First-principles data

Crystal  Symmetry  Case  Method  Remark  Result
hydroxylated anatase TiO2(001) at a terminal OH coverage of 4.7 nm⁻²  -  O atom (in ClHOTi; bonded to H and Ti; accepting an H bond from O, donating an H bond to O) of the adsorbed product of the step (O)2TiCl2* + H2O → (O)2TiCl(OH)* + HCl (earlier: TiCl4 binds at O-H and loses Cl as HCl, then the grafted group loses Cl as HCl to another O-H), θ = 0.78 nm⁻²  HSE06 ΔSCF on r2SCAN+rVV10 geometries  not checked against measurements; the real surface's full reconstruction is left out; the product may have lower forms  core-level O 1s binding-energy shift (relative to O bonded to 2 H in gaseous H2O) -3.02 eV
amorphous InGaZnO4 with a surface OH density of 6.9 nm⁻²  -  O atom (in C6H14O2Ti; bonded to C and Ti; one of 2 alike) of the adsorbed product of the step O-H* + O-Ti(OiPr)3* → (O)2Ti(OiPr)2* + iPrOH (earlier: Ti(OiPr)4 binds at O-H and loses OiPr as iPrOH), θ = 0.86 nm⁻²  HSE06 ΔSCF on r2SCAN+rVV10 geometries  not checked against measurements; one small patch, and a learned potential made the glass; the surface is metastable, as it has a lower form; the product may have lower forms  core-level O 1s binding-energy shift (relative to O bonded to C and Ti in gaseous Ti(OiPr)4) -0.49 eV
bilayer of a-HfO2 on top of a-SiO2  -  O atom (bonded to 3 Hf at 1.99 to 2.07 Å; 3.7 Å from the defect's centre; 3.3 Å into the amorphous HfO2 from the other interface) at an O vacancy (charge 0; 5.5 Å into the amorphous HfO2 from the interface) in a stack  PBEsol ΔSCF on HSE06 geometries  atoms' shifts narrowly missed their lab check; one small model of the interface  core-level O 1s binding-energy shift (relative to the same atom without the defect) -0.02 eV; initial-state part of the O 1s shift (relative to the same atom without the defect) 0.06 eV; final-state (screening) part of the O 1s shift (relative to the same atom without the defect) -0.08 eV
orthorhombic Hf0.5Zr0.5O2 sandwiched between two TiN(111) electrodes with 5.6 extra O/nm²  -  O atom (bonded to 2 Hf at 2.10 to 2.29 Å and 3 Ti at 2.14 to 2.40 Å; 3.3 Å from the defect's centre; 1.5 Å outside the electrode's outer plane that the polarization points towards) at F on O's site (3.8 Å into the orthorhombic Hf0.5Zr0.5O2 from the electrode's outer plane that the polarization points towards) in a stack  PBEsol ΔSCF on r2SCAN geometries  atoms' shifts narrowly missed their lab check; one small model of the interface; the oxide has a head-to-head domain wall  core-level O 1s binding-energy shift (relative to the same atom without the defect) 0.07 eV; initial-state part of the O 1s shift (relative to the same atom without the defect) 0.11 eV; final-state (screening) part of the O 1s shift (relative to the same atom without the defect) -0.04 eV
cubic Y2O3  Ia-3  Cu_Y center, charge -2, on the Y site with 6 O at 2.25 to 2.33 Å, atom: O with 3 Y at 2.13 to 2.22 Å, 2.6 Å from the defect  PBEsol ΔSCF on r2SCAN geometries  such values missed their lab check  core-level O 1s binding-energy shift (relative to the perfect crystal) -1.24 eV
SiO2 on Si(001)  -  O atom (bonded to 2 Si at 1.64 to 1.66 Å with an angle of 154°; 2.2 Å from the defect's centre; 0.5 Å into the amorphous SiO2 from the interface) at a regular Si-Si bond with added F (charge -1; 0.3 Å into the amorphous SiO2 from the interface) in a stack  PBEsol ΔSCF on HSE06 geometries  atoms' shifts narrowly missed their lab check; one small model of the interface; the passivant doesn't stay bonded at the defect  core-level O 1s binding-energy shift (relative to the same atom without the defect) -0.43 eV; initial-state part of the O 1s shift (relative to the same atom without the defect) -0.46 eV; final-state (screening) part of the O 1s shift (relative to the same atom without the defect) 0.03 eV
amorphous HfO2 on amorphous Al2O3  -  O atom (bonded to 3 Al at 1.77 to 1.83 Å; 2.4 Å from the defect's centre; 3.8 Å into the amorphous Al2O3 from the interface) at an O vacancy (charge +2; 3.1 Å into the amorphous Al2O3 from the interface) in a stack  PBEsol ΔSCF on HSE06 geometries  atoms' shifts narrowly missed their lab check; one small model of the interface; atoms move off their sites; the defect has rebonded away from its first site  core-level O 1s binding-energy shift (relative to the mean line inside the amorphous Al2O3 without the defect) 1.21 eV; initial-state part of the O 1s shift (relative to the mean line inside the amorphous Al2O3 without the defect) 0.90 eV; final-state (screening) part of the O 1s shift (relative to the mean line inside the amorphous Al2O3 without the defect) 0.31 eV
Al2O3 on the Ga-terminated GaAs(001) surface  -  O atom (bonded to 1 Al at 1.78 Å and 2 Ga at 1.87 to 2.08 Å; 2.1 Å from the defect's centre; 0.4 Å into the amorphous Al2O3 from the interface) at a Ga dangling bond (backed by two As and one O) (charge -1; 0.1 Å into the GaAs from the interface) in a stack  PBEsol ΔSCF on HSE06 geometries  atoms' shifts narrowly missed their lab check; one small model of the interface  core-level O 1s binding-energy shift (relative to the mean line inside the amorphous Al2O3 without the defect) -1.96 eV; initial-state part of the O 1s shift (relative to the mean line inside the amorphous Al2O3 without the defect) -0.67 eV; final-state (screening) part of the O 1s shift (relative to the mean line inside the amorphous Al2O3 without the defect) -1.29 eV
chlorinated monoclinic HfO2(-111), with 2.3 terminal Cl and 6.9 bridging Cl per nm²  -  O atom (bonded to H and C, and to Hf of the surface; donating an H bond to Cl) of intact adsorbed MeOH, θ = 0.76 nm⁻²  PBEsol ΔSCF on r2SCAN+rVV10 geometries  not checked against measurements  core-level O 1s binding-energy shift (relative to O bonded to H and C in gaseous MeOH) -0.26 eV
hexagonal La2O3(0001) hydroxylated to 10.0 OH groups/nm²  -  O atom (bonded to C, and to La of the surface; accepting an H bond from O) of intact adsorbed acetylacetone (enol), θ = 0.83 nm⁻²  r2SCAN ΔSCF on r2SCAN+rVV10 geometries  its lab check passed, but had no case like this; one of several forms of this termination; the surface is metastable, as it has a lower form; the substrate's O line converged slowly; at best metastable, as a reacted form is lower; a bond of the surface opens; a little less sure, as it converged slowly  core-level O 1s binding-energy shift (relative to the substrate's own line) 2.37 eV; final-state (screening) part of the O 1s shift (relative to the substrate's own line) 1.14 eV
rutile GeO2  P42/mnm  As on Ge's site next to Si on Ge's site, charge +1, atom: O with 1 As at 1.84 Å, 1 Ge at 1.92 Å and 1 Si at 1.93 Å, 1.8 Å from the defect  HSE06 ΔSCF on r2SCAN geometries  such values missed their lab check  core-level O 1s binding-energy shift (relative to the perfect crystal) 0.67 eV
bilayer of a-SiO2 on top of a-InGaZnO4  -  O atom (bonded to 1 Zn at 1.98 Å and 2 In at 2.01 to 2.03 Å; 3.0 Å from the defect's centre; 1.0 Å into the amorphous InGaZnO4 from the interface) at an O vacancy (charge 0; 2.2 Å into the amorphous InGaZnO4 from the interface) in a stack  PBEsol ΔSCF on HSE06 geometries  atoms' shifts narrowly missed their lab check; one small model of the interface  core-level O 1s binding-energy shift (relative to the same atom without the defect) 0.04 eV; initial-state part of the O 1s shift (relative to the same atom without the defect) 0.11 eV; final-state (screening) part of the O 1s shift (relative to the same atom without the defect) -0.07 eV